| formula | symmetry | method | result | measured |
|---|---|---|---|---|
| GaSeBr | P2₁/c | HSE06 | calculated direct band gap 3.38 eV | - |
| AgBe₃ScS₅ | R3m | HSE06 | calculated direct band gap 2.92 eV | - |
| Ba₂Mg₃GeSb₂ | P6₃/mmc | r²SCAN | calculated direct band gap 1.01 eV | - |
| PbGe₄S₅ | P3m1 | HSE06 | calculated direct band gap 0.96 eV | - |
| NaVWO₆ | Ima2 | HSE06 | calculated direct band gap 3.60 eV | - |
| Cs₂PbHgBr₆ | Fm3̄m | HSE06 | calculated direct band gap 2.47 eV | - |
| Zr₂O₃(CNO)₂ | P1̄ | HSE06 | calculated direct band gap 4.87 eV | - |
| Na2ScInO4 | R-3m | r2SCAN+rVV10 | calculated direct band gap 3.28 eV | - |
| Ga(NH₃)₂Cl₃ | C2/m | HSE06 | calculated direct band gap 5.26 eV | - |
| KBeCl₃ | R3m | HSE06 | calculated direct band gap 6.42 eV; theoretical density 1.75 g cm⁻³; decomposition energy (negative if stable) 46 meV per atom | - |
| NaLiCrO₄ | Cmcm | r²SCAN | calculated direct band gap 2.97 eV | - |
| ordered WBSe₂.₅S₀.₅ | P3m1 | HSE06 | calculated direct band gap 2.19 eV | - |
| LiScIn₂F₆ | Fm3̄m | HSE06 | calculated direct band gap 3.91 eV | - |
| InGeS3 | R-3 | HSE06 | calculated direct band gap 2.71 eV | - |
| Li₂FeO₃ | C2/m | r²SCAN | calculated direct band gap 0.69 eV | - |
| HgZnI4 | Pban | HSE06 | calculated direct band gap 2.41 eV; calculated band gap in the presence of spin-orbit coupling 2.07 eV | - |
| RbAg3Nb4O12 | C2/m | HSE06 | calculated direct band gap 3.34 eV | - |
| NaLi3Zn2Cl8 | P21/m | r2SCAN+rVV10 | calculated direct band gap 5.38 eV | - |
| Hg6TaTe4F9 | P3m1 | HSE06 | calculated direct band gap 2.93 eV | - |
| AgMgF₃ | R3̄c | HSE06 | calculated direct band gap 4.72 eV | - |
| Rb2BaBiH | P4/mmm | HSE06 | calculated direct band gap 1.10 eV | - |
| BaS | Cmcm | r²SCAN | calculated direct band gap 2.43 eV | BaS (NaCl type, Fm-3m): smallest direct gap = 3.94 eV (single crystal, 2 K, direct gap at X point) |
| CsSnBr₃ | Cmcm | HSE06 | calculated direct band gap 2.67 eV | - |
| Na2TeO4 | Cmmm | HSE06 | calculated direct band gap 3.84 eV | - |
| Ca₂RhH₅ | I4mm | HSE06 | calculated direct band gap 1.45 eV | - |
| FrRb₂GeF₇ | P4/mbm | r²SCAN | calculated direct band gap 5.12 eV | - |
| K₂PdTe₂ | Immm | HSE06 | calculated direct band gap 1.93 eV | - |
| SrGa2O4 | Cmcm | r²SCAN | calculated direct band gap 2.71 eV | - |
| NH₄ICl₂ | P4̄2₁m | HSE06 | calculated direct band gap 3.31 eV | - |
| Be₂B₂O₃ | I4₁/amd | HSE06 | calculated direct band gap 0.58 eV | - |
| Sr₄Al₆WO₁₆ | I4̄ | HSE06 | calculated direct band gap 5.22 eV | - |
| BaSnTeS | P4/nmm | HSE06 | calculated direct band gap 0.98 eV | - |